Computed values

[PET-OMat-S (machine-learned potential)] orthorhombic CoNiCu(0 1 0) surface (Imm2), 9.0 Å film: surface energy per unit area = 2.17 J/m^2
[PET-OMAD-S (machine-learned potential)] HfZrCN (R3m), (11-20) surface, 8.1 Å film: surface energy per unit area = 3.25 J/m^2
[DFT-r2SCAN] Ti3Nb3Bi2 (R32), (10-10) surface, 4.3 Å film (remark: doubtful: it includes the strain energy of another functional's geometry): surface energy per unit area = 1.39 J/m^2
[SevenNet-0 (machine-learned potential)] tetragonal Mg₂AgCuAs₂(0 0 1) surface (P4̄m2), 19.9 Å film: surface energy per unit area = 0.35 J/m^2
[SevenNet-0 (machine-learned potential)] tetragonal CsBrF(1 1 0) surface (I4/mmm), 12.1 Å film: surface energy per unit area = 0.08 J/m^2
[SevenNet-0 (machine-learned potential)] LiCuS (P63/mmc), (11-20) surface, 9.7 Å film: surface energy per unit area = 0.39 J/m^2
[DFT-r2SCAN] trigonal AuCuSnBi(112̄0) surface (P3m1), 6.5 Å film: surface energy per unit area = 0.65 J/m^2
[DFT-PBEsol] trigonal PbAs₂O₆(112̄0) surface (P3̄1m), 5.0 Å film (remark: doubtful: it includes the strain energy of another functional's geometry): surface energy per unit area = 0.53 J/m^2
[EAM (force field)] orthorhombic WMo(0 1 0) surface (Cmmm), 11.3 Å film: surface energy per unit area = 2.38 J/m^2
[DFT-PBEsol] Ag(0 0 1) surface, 8.1 Å film: surface energy per unit area = 1.11 J/m^2 [experiment: Ag (Fm-3m): mean surface energy 1.086 J/m²]
[AM05] HfTiGe2Si2 (F222), (110) surface, 8.7 Å film (remark: doubtful: it includes the strain energy of another functional's geometry): surface energy per unit area = 2.09 J/m^2
[DFT-PBEsol] L10 NiFe(1 1 0) surface, 5.3 Å film (remark: doubtful: it includes the strain energy of another functional's geometry): surface energy per unit area = 2.75 J/m^2
[PET-OMAD-S (machine-learned potential)] hexagonal Ti₃Ag(0001) surface (P6₃/mmc), 4.8 Å film: surface energy per unit area = 1.75 J/m^2
[MACE-MPA-0 (machine-learned potential)] hexagonal CoPd(112̄0) surface (P6̄m2), 4.0 Å film: surface energy per unit area = 1.74 J/m^2
[MACE-MPA-0 (machine-learned potential)] 4H-ZnS(112̄0) surface, 5.8 Å film: surface energy per unit area = 0.45 J/m^2
[DFT-PBEsol] beta-GeTe(1 0 0) surface, 18.0 Å film (remark: doubtful: the cells may differ in a second way, such as a distortion that only some of them made, so their differences needn't come from the stated change): surface energy per unit area = 0.21 J/m^2